Compound & Space group & System & Functional & Remark & Result \\
\hline
InGaZnO$_{4}$ (amorphous, low density, 5.53 g/cm³) & - & O atom (bonded to 2 In and 2 Ga; 2.98 Å from the defect) at interstitial H (charge +1; as a hydroxyl; nearest metals Ga at 2.4 Å, Ga at 2.5 Å, In at 2.7 Å, Ga at 2.8 Å and In at 3.5 Å) & DFT (r2SCAN) & such values missed their lab check; a learned potential made the glass & C_Q(¹⁷O) -3.02 MHz; quadrupole asymmetry parameter η 0.39 \\
elemental silicon & Fd$\bar{3}$m, No. 227 & ordered alloy with Sn on 1 of 32 Si sites, Si$_{31}$Sn (I$\bar{4}$3m), uncharged cell, pure shear stress on (111) along [11$\bar{2}$], other stresses zero & DFT (PBEsol) & - & shear component of the Cauchy stress at an imposed shear strain of 21% 5.95 GPa; shear component of the Cauchy stress at an imposed shear strain of 24.5% 6.23 GPa; shear component of the Cauchy stress at an imposed shear strain of 28% 6.30 GPa; shear component of the Cauchy stress at an imposed shear strain of 29.8% 6.22 GPa; shear component of the Cauchy stress at an imposed shear strain of 31.5% 6.00 GPa \\